First-principles data

Compound & Symmetry & System & Theory & Remark & Result \\
\hline
Co$_2$O$_7$P$_2$ & P2$_1$/c, No. 14 & (010) surface, 14.5 Å film & HISS & not the ground state & calculated electronic band gap 5.99 eV \\
Ag$_4$CuPd$_5$ & Amm2, No. 38 & - & SevenNet-0 (machine-learned potential) & - & heat of formation -0.05 eV/atom \\
Br$_2$Co & P$\bar{3}$m1, No. 164 & isolated sheet, 2 layers & DFT (LDA) & - & net magnetization 1.00 μB/atom \\
Ir$_3$MgSb$_4$Sr$_2$ & P$\bar{4}$m2, No. 115 & neutral antisite Sb on the Ir sublattice (SbIr) (4-fold site), 30-atom cell, from the pure elements & DFT-r2SCAN & - & ΔE$_f$ 0.25 eV \\
Bi$_2$Cl$_2$STe & P3m1, No. 156 & Br dopant on a Cl site (BrCl) (site 1 of 2), 1 in 8 & rVV10 & - & calculated maximum bandgap in the neighbourhood of the Fermi energy 0.888 eV; calculated electronic gap between occupied and empty levels 0.888 eV \\
Pb$_4$Se$_5$Sn & Immm, No. 71 & (100) surface, 6.4 Å film & DFT-r2SCAN & - & ⟨d$_{NN}$⟩ 2.889 Å; distance between the top and bottom atomic planes of the slab 4.306 Å; closest atom–atom distance 2.718 Å \\
Pt$_4$SSe$_2$Te$_5$ & P3m1, No. 156 & neutral vacant Pt site (VPt) (site 2 of 4), 36-atom cell, from the pure elements & DFT-HSE06 & doubtful: it includes the strain energy of another functional's geometry & ΔE$_f$ 2.33 eV \\
AgCNS & Pnnm, No. 58 & Hg dopant on an Ag site (HgAg), 1 in 8 & DFT-PBEsol & - & substitution energy 1.07 eV \\
AlCe$_2$Ru$_2$ & Cmce, No. 64 & (110) surface, 10.1 Å film & DFT-r2SCAN & - & ⟨d$_{NN}$⟩ 2.276 Å; distance between the top and bottom atomic planes of the slab 9.051 Å; closest atom–atom distance 2.174 Å \\
CaLa$_2$Pd & Pnma, No. 62 & (001) surface, 9.6 Å film & DFT-PBEsol & - & work function Φ 3.07 eV \\
CoSn$_2$ & I4/mcm, No. 140 & Ga dopant on a Co site (GaCo), 1 in 8 & DFT-HSE06 & doubtful: it includes the strain energy of another functional's geometry & substitution energy 0.31 eV \\
GaIn$_2$Mg$_5$ & C2/m, No. 12 & neutral Mg interstitial ($\mathrm{Mg_{i}}$), 32-atom cell & DFT-r2SCAN & - & DOS within ~0.4 eV of E$_F$ 0.326 states/eV per atom \\
Sn$_4$Sr$_3$Zn$_2$ & C2/m, No. 12 & - & DFT-r2SCAN & - & atomic volume 28.4 Å3/atom \\
K2S3 & Cmc21 & (100) surface, 3.6 Å film & DFT-r2SCAN & - & ionisation energy 4.93 eV \\
Ag$_2$PdY$_3$ & P$\bar{3}$m1, No. 164 & (11$\bar{2}$0) surface, 5.0 Å film & r2SCAN+SOC & doubtful & DOS within ~0.2 eV of E$_F$ 0.980 states/eV per atom \\
AgPtSc & P4/nmm, No. 129 & (100) surface, 8.7 Å film & rev-vdW-DF2 & doubtful: it includes the strain energy of another functional's geometry & surface formation energy 1.70 J/m2 \\